{"compound": "Mg4 Na1 Pd5", "space_group": "P4/mmm", "system": "(001) surface plane", "method": "GGA-PBEsol", "vacuum work function [eV]": 2.11}